DFT results

methylated amorphous SiO2 (a model of SiOCH), with 2.8 Si-CH3 and 1.4 OH per nm², reaction O-H* + TaCl5 → O-TaCl4* + HCl at a full inhibitor layer of (dimethylamino)trimethylsilane (bound by SiMe3(NMe2) + H* → SiC3H9* + C2H7N; 0.7 per nm²), 1.45 nm² cell / HSE06-D3(BJ)//r2SCAN+rVV10 (remark: not checked against measurements; one patch of a glass that a learned potential made; the slab may have a lower form) / ΔE‡ relative to the separated reactants: 1.46 eV / barrier height measured from the adsorbed state: 2.19 eV / shift of the transition-state energy by the inhibitor, inhibited less uninhibited surface, each at its best site: 1.89 eV / adsorbed-product state energy with respect to the isolated reactants: -0.35 eV / net reaction energy with reactants and products at infinite separation: -0.06 eV